{"compound": "AgNd3S7Si", "space_group": "P63", "method": "r²SCAN+rVV10", "lowest optical phonon frequency at Γ [1/cm]": 36, "max. Gamma-point phonon frequency (incl. LO/TO splitting) [1/cm]": 568, "average polar-mode frequency ⟨ω⟩ [1/cm]": 158}
{"compound": "lithium thorium phosphide Li2ThP2", "space_group": "P-3m1", "method": "r²SCAN+rVV10", "lowest optical phonon frequency at Γ [1/cm]": 161, "max. Gamma-point phonon frequency (incl. LO/TO splitting) [1/cm]": 435}